1. amorphous In-Ga oxide (In:Ga = 2:1), O atom (neighbours In at 2.08 Å (which has 5 O), In at 2.09 Å (5 O), In at 2.24 Å (6 O); 2.63 Å from the defect) at an O vacancy (charge +2; the missing O was bonded to 2 In and 1 Ga; nearest metals Ga at 2.1 Å, In at 2.3 Å, In at 2.4 Å, In at 3.4 Å and In at 3.6 Å), 1 eV broadening, energy scale calibrated to ZnO's measured peak: r2SCAN with a full core hole (remark: not checked against measurements; a learned potential made the glass) peak cross-section of the O K-edge absorption (1st of 3 peaks) 0.95 Mb, peak cross-section of the O K-edge absorption (2nd of 3 peaks) 0.69 Mb, peak cross-section of the O K-edge absorption (3rd of 3 peaks) 0.36 Mb
2. a-In-Ga-O (cation ratio In:Ga = 3:1), O atom (neighbours Ga at 1.93 Å (which has 4 O), In at 2.20 Å (5 O), In at 2.37 Å (5 O), In at 2.42 Å (6 O); 3.18 Å from the defect) at an O vacancy (charge 0; the missing O was bonded to 2 In and 2 Ga; nearest metals Ga at 1.7 Å, In at 2.3 Å, Ga at 2.4 Å, In at 2.5 Å and Ga at 3.5 Å), convolved with a 1 eV broadening function, energies calibrated on the observed peak of ZnO: LAK with a full core hole on r2SCAN geometries (remark: not checked against measurements; a learned potential made the glass; the structure isn't a minimum in HSE06; it may ionize in a larger cell) peak cross-section of the O K-edge absorption (1st of 2 peaks) 1.54 Mb, peak cross-section of the O K-edge absorption (2nd of 2 peaks) 0.66 Mb
3. InGaZnO4 in the amorphous state, O atom (neighbours Ga at 1.87 Å (which has 5 O), In at 1.99 Å (5 O), In at 2.17 Å (6 O); 2.56 Å from the defect) at an O vacancy (charge +2; the missing O was bonded to 2 In and 2 Ga; nearest metals In at 2.2 Å, Ga at 2.3 Å, Ga at 2.4 Å, In at 2.7 Å and Ga at 3.3 Å), convolved with a 1 eV broadening function, energies calibrated on the observed peak of ZnO: r2SCAN with half a core hole (remark: not checked against measurements; a learned potential made the glass) peak cross-section of the O K-edge absorption (1st of 4 peaks) 0.61 Mb, peak cross-section of the O K-edge absorption (2nd of 4 peaks) 0.65 Mb, peak cross-section of the O K-edge absorption (3rd of 4 peaks) 1.13 Mb, peak cross-section of the O K-edge absorption (4th of 4 peaks) 0.90 Mb
4. a-In-Zn-O (cation ratio In:Zn = 1:2), O atom (neighbours Zn at 1.95 Å (which has 4 O), Zn at 1.96 Å (4 O), In at 2.09 Å (5 O), Zn at 2.14 Å (4 O)), pristine structure from quench run 7, 1 eV line broadening, absolute energy scale set by the measured peak of ZnO: LAK with a full core hole on r2SCAN geometries (remark: not checked against measurements; a learned potential made the glass) peak cross-section of the O K-edge absorption (1st of 3 peaks) 0.90 Mb, peak cross-section of the O K-edge absorption (2nd of 3 peaks) 0.86 Mb, peak cross-section of the O K-edge absorption (3rd of 3 peaks) 0.86 Mb
5. a-Ga-Zn-O (cation ratio Ga:Zn = 1:2), O atom (neighbours Ga at 1.89 Å (which has 3 O), Ga at 1.89 Å (5 O), Zn at 1.96 Å (4 O); 3.18 Å from the defect) at an O vacancy (charge 0; the missing O was bonded to 2 Ga and 1 Zn; nearest metals Zn at 1.5 Å, Ga at 1.9 Å, Ga at 2.4 Å, Ga at 2.9 Å and Zn at 3.2 Å), convolved with a 1 eV broadening function, energies calibrated on the observed peak of ZnO: LAK with a full core hole on r2SCAN geometries (remark: not checked against measurements; a learned potential made the glass; includes a lasting rearrangement of the glass) peak cross-section of the O K-edge absorption (1st of 3 peaks) 0.99 Mb, peak cross-section of the O K-edge absorption (2nd of 3 peaks) 0.96 Mb, peak cross-section of the O K-edge absorption (3rd of 3 peaks) 0.43 Mb
6. a-Ga-Zn-O (cation ratio Ga:Zn = 2:1), O atom (neighbours Ga at 1.83 Å (which has 4 O), Ga at 1.86 Å (4 O), Ga at 1.89 Å (4 O)), pristine structure from quench run 2, 1 eV line broadening, absolute energy scale set by the measured peak of ZnO: r2SCAN with a full core hole (remark: not checked against measurements; a learned potential made the glass) peak cross-section of the O K-edge absorption (the only peak) 1.45 Mb
7. amorphous In-Ga-Zn oxide (In:Ga:Zn = 2:3:1), O atom (neighbours Ga at 1.85 Å (which has 4 O), Ga at 1.95 Å (5 O), Ga at 1.96 Å (4 O)), defect-free, quenched sample 3, 1 eV broadening, energy scale calibrated to ZnO's measured peak: LAK with a full core hole on r2SCAN geometries (remark: not checked against measurements; a learned potential made the glass) peak cross-section of the O K-edge absorption (1st of 3 peaks) 1.09 Mb, peak cross-section of the O K-edge absorption (2nd of 3 peaks) 0.84 Mb, peak cross-section of the O K-edge absorption (3rd of 3 peaks) 0.65 Mb
8. amorphous In-Zn oxide (In:Zn = 5:1), O atom (of a hydroxyl; neighbours Zn at 2.04 Å (which has 4 O), In at 2.25 Å (6 O), In at 2.37 Å (6 O); H at 0.969 Å; 0.97 Å from the defect) at interstitial H (charge +1; as a hydroxyl; nearest metals Zn at 2.3 Å, Zn at 2.3 Å, In at 2.5 Å, In at 2.6 Å and In at 2.7 Å), 1 eV broadening, energy scale calibrated to ZnO's measured peak: r2SCAN with half a core hole (remark: not checked against measurements; a learned potential made the glass) peak cross-section of the O K-edge absorption (1st of 3 peaks) 1.25 Mb, peak cross-section of the O K-edge absorption (2nd of 3 peaks) 1.33 Mb, peak cross-section of the O K-edge absorption (3rd of 3 peaks) 0.46 Mb
9. a-InGaZnO (In:Ga:Zn = 3:2:1), O atom (neighbours Ga at 1.80 Å (which has 5 O), Zn at 2.03 Å (5 O), In at 2.11 Å (6 O)), pristine structure from quench run 2, 1 eV line broadening, absolute energy scale set by the measured peak of ZnO: LAK with a full core hole on r2SCAN geometries (remark: not checked against measurements; a learned potential made the glass) peak cross-section of the O K-edge absorption (1st of 3 peaks) 1.32 Mb, peak cross-section of the O K-edge absorption (2nd of 3 peaks) 0.53 Mb, peak cross-section of the O K-edge absorption (3rd of 3 peaks) 0.64 Mb
10. a-InGaZnO (In:Ga:Zn = 1:2:1), O atom (neighbours Ga at 1.84 Å (which has 4 O), Ga at 1.90 Å (5 O), In at 2.39 Å (5 O)), pristine structure from quench run 6, 1 eV line broadening, absolute energy scale set by the measured peak of ZnO: r2SCAN with a full core hole (remark: not checked against measurements; a learned potential made the glass) peak cross-section of the O K-edge absorption (1st of 2 peaks) 1.08 Mb, peak cross-section of the O K-edge absorption (2nd of 2 peaks) 0.41 Mb
11. a-In-Zn-O (cation ratio In:Zn = 2:1), O atom (neighbours In at 2.12 Å (which has 5 O), In at 2.13 Å (5 O), In at 2.42 Å (5 O), In at 2.49 Å (6 O); 2.44 Å from the defect) at an O vacancy (charge +2; the missing O was bonded to 4 In; nearest metals In at 2.4 Å, In at 2.4 Å, In at 2.7 Å, In at 2.9 Å and Zn at 3.6 Å), convolved with a 1 eV broadening function, energies calibrated on the observed peak of ZnO: LAK with a full core hole on r2SCAN geometries (remark: not checked against measurements; a learned potential made the glass) peak cross-section of the O K-edge absorption (1st of 3 peaks) 0.91 Mb, peak cross-section of the O K-edge absorption (2nd of 3 peaks) 0.69 Mb, peak cross-section of the O K-edge absorption (3rd of 3 peaks) 0.35 Mb
12. a-In-Zn-O (cation ratio In:Zn = 1:3), O atom (neighbours Zn at 2.04 Å (which has 4 O), Zn at 2.12 Å (5 O), In at 2.14 Å (6 O), In at 2.17 Å (5 O)), pristine structure from quench run 5, 1 eV line broadening, absolute energy scale set by the measured peak of ZnO: r2SCAN with a full core hole (remark: not checked against measurements; a learned potential made the glass) peak cross-section of the O K-edge absorption (1st of 2 peaks) 1.07 Mb, peak cross-section of the O K-edge absorption (2nd of 2 peaks) 0.82 Mb
13. a-InGaZnO (In:Ga:Zn = 4:2:3), O atom (neighbours Zn at 1.87 Å (which has 4 O), In at 2.04 Å (5 O), In at 2.12 Å (5 O)), pristine structure from quench run 6, 1 eV line broadening, absolute energy scale set by the measured peak of ZnO: r2SCAN with a full core hole (remark: not checked against measurements; a learned potential made the glass) peak cross-section of the O K-edge absorption (1st of 4 peaks) 0.76 Mb, peak cross-section of the O K-edge absorption (2nd of 4 peaks) 0.80 Mb, peak cross-section of the O K-edge absorption (3rd of 4 peaks) 0.81 Mb, peak cross-section of the O K-edge absorption (4th of 4 peaks) 0.49 Mb
14. a-Ga-Zn-O (cation ratio Ga:Zn = 1:1), O atom (neighbours Ga at 1.88 Å (which has 5 O), Ga at 1.89 Å (4 O), Zn at 1.95 Å (5 O), Zn at 2.47 Å (5 O)), pristine structure from quench run 7, 1 eV line broadening, absolute energy scale set by the measured peak of ZnO: r2SCAN with half a core hole (remark: not checked against measurements; a learned potential made the glass) peak cross-section of the O K-edge absorption (1st of 2 peaks) 1.04 Mb, peak cross-section of the O K-edge absorption (2nd of 2 peaks) 1.02 Mb